First-principles data

r2SCAN run on In3Al2AsSb4 (R3m), +1% biaxial strain in the (10-10) plane finished: lowest optical phonon at the zone centre (negative if imaginary) = 29.39 cm⁻¹